Calculated properties

r2SCAN run on ScPdZnF7 (space group #2) finished: atomic volume = 13.2 Å³ per atom
r2SCAN run on Fe3MnB4 (space group #6) finished: E_f = -0.30 eV per atom
r2SCAN run on Y2MgRuO6 (space group P21/m) finished: atomic volume = 12.1 Å³ per atom
r2SCAN run on Sr4Ca4Ti3Ge5O24 (space group I41/a), (101) surface (remark: may be polar) finished: surface energy per unit area = 1.32 J/m²
r2SCAN run on Ga7Ge2 (space group #64) finished: E_f = 0.08 eV per atom
r2SCAN run on RuBi3Sr2O12 (space group #2) finished: spin-spiral energy gain over the lowest collinear state = 0.0 meV per magnetic atom, canting angle from collinear alignment of the spin spiral's closest spins that rotate relative to each other = 0.00 degrees, spin-spiral rotation angle per unit length = 0 ° per nm
r2SCAN run on Fe4Y3Ge2Si4 (space group #65) finished: ρ_calc = 5.76 g/cc, ΔE vs. competing phases = 49 meV per atom, energy of cohesion = 4.98 eV per atom, DOS(E_F) = 0.45 per eV per atom
r2SCAN run on Ni11Co4La3 (space group #65) finished: ρ_calc = 8.41 g/cc, ΔE vs. competing phases = 41 meV per atom, energy of cohesion = 4.71 eV per atom, DOS(E_F) = 0.73 per eV per atom
HSE06 run on thorium diselenide (space group #62) finished: calculated direct gap E_g^dir = 1.23 eV
r2SCAN run on RuTlO4 (space group #1) (remark: the magnetic order is undecided) finished: net magnetization = 0.07 μB/atom
r2SCAN run on Zn5O4 (space group #82) finished: atomic volume = 11.7 Å³ per atom
r²SCAN+rVV10 run on Hf3P4 (space group #38) finished: net magnetization = 0.00 μB/atom